Computed values

Task: estimate the HSE06 with spin-orbit coupling result for Cu2InAlSeS3 (space group P1).
Answer: calculated E$_{gap}$ 1.87 eV

Task: estimate the HSE06 result for NaZnP (space group P4/nmm).
Answer: calculated E$_{gap}$ 1.77 eV

Q: What does GW (G0W0 from HSE06) give for Tl2LaBr5 (space group Pnma)?
A: The calculated E$_{gap}$ is 5.28 eV.

Q: What does r2SCAN0 give for CuRhTe$_{4}$ (space group P2$_{1}$/c)?
A: The calculated E$_{gap}$ is 0.00 eV.